First-principles data

With r2SCAN+rVV10, we obtain for Hf2Si3Se (Cmcm, No. 63) an elastic shear modulus of 93 GPa and a Young modulus of 226 GPa.
Calculations on LiNb8O9 (Pmmm) with r2SCAN meta-GGA yield a total magnetic moment per atom of 0.00 μB per atom.
Calculations on NiTi3 (Pm-3n, No. 223) with r2SCAN meta-GGA yield a cell volume per atom of 14.9 Å3/atom.
With G₀W₀@r2SCAN (with r2SCAN's spin-orbit coupling added), we obtain for rhombohedral In2O3 a calculated minimum direct band gap (G0W0+SOC) of 3.03 eV and a calculated minimum direct gap minus fundamental gap from G0W0 with spin-orbit coupling of 0.04 eV.
Calculations on the (001) surface of Si6O11S2 (C2) with r2SCAN meta-GGA yield a surface energy γ of 1.28 J/m².
Calculations on TiGe2O6 (P-31m, No. 162) with HSE06 hybrid DFT yield a calculated band gap of 3.80 eV.
Calculations on the (11-22) surface of WAlGe (P3212) with r2SCAN meta-GGA yield a work function of 4.59 eV.
With r2SCAN meta-GGA, we obtain for a neutral V_Mn center in Ga3Ru2Mn (C2, No. 5) a change in net magnetic moment per vacancy of 3.9 μB.
Calculations on the (1 1 0) face of In4Cd4Pd4IrLi3 (Fm-3m, No. 225) with RPBE yield a RPBE adsorption energy of C of 2.76 eV.
With r2SCAN+U, we obtain for delafossite CoCuO2 a density of 6.54 g/cm³ and a signed distance to the hull of all other phases (positive above) of -6 meV per atom.
Calculations on the (1 0 1) face of TiBa3O5 (P4/ncc, No. 130) with r2SCAN+U yield a VBM depth below vacuum of 4.18 eV.
Calculations on LaBaH3O (P4/nmm, No. 129) with r2SCAN+rVV10 yield an elastic shear modulus of 31 GPa and a Young modulus of 79 GPa.
Calculations on K27NaLi4Si32 (R3) with the study of doping limits (r2SCAN+rVV10, against HSE06's band edges) yield a p-type doping limit above the VBM of 1.25 eV, an upper limit of the Fermi level under n-type doping, measured down from the CBM of 0.39 eV and a min(n-type doping limit below CBM, p-type doping limit above VBM) of 0.39 eV.
With r2SCAN meta-GGA, we obtain for Be4TeSe3 (I-42m) an elastic shear modulus of 52 GPa and a Young modulus of 127 GPa.
Calculations on In3RhS6 (Fdd2) with rev-vdW-DF2 yield a ΔHf of -0.56 eV/atom.
Calculations on Ti4Sr3NaO12 (Im-3m, No. 229) with r2SCAN meta-GGA (remark: the magnetic order is undecided) yield a total magnetic moment per atom of 0.05 μB per atom.
Calculations on BeCoW (Imma, No. 74) with r2SCAN meta-GGA yield an elastic shear modulus of 139 GPa and a Young modulus of 350 GPa.
With DFT-LDA, we obtain for a neutral V_O center in Si5O25As6 (R-3, No. 148) (μ_O at the O-rich limit) a defect formation energy of 2.49 eV.
Calculations on AlSr3O4F (I4/mcm, No. 140) with r2SCAN+rVV10 for the defects, against the other code's G0W0 band edges yield a p-type limit of EF − EV(G0W0) of 1.26 eV and an n-type Fermi-level limit below the G₀W₀ conduction band edge of 2.02 eV.
With r2SCAN+rVV10, we obtain for the (11-20) face of Al3GaTe5 (R32, No. 155) (remark: may be polar) a surface energy γ of 0.35 J/m².
Calculations on ErNi6Pt24Pb (P4/mmm) with r2SCAN meta-GGA yield a bulk modulus B of 221 GPa.
With HSEsol, we obtain for LiBaCuSiTe4 (I-4) a calculated band gap of 1.23 eV.
With the study of a defect in HSE06 (with r2SCAN+rVV10's lattice and size correction), we obtain for a F_O center in W2AlTlO8 (P-3m1, No. 164) a dopant donor level below the CBM (HSE06) of 2.28 eV, a defect acceptor ionization energy EA − EV calculated with HSE06 of 4.49 eV and a HSE06 depth of the defect's deepest level from the nearer band edge of 2.28 eV.
Calculations on Ge3Te4 (R-3m, No. 166) with r2SCAN+rVV10 yield a cell volume per atom of 27.2 Å3/atom.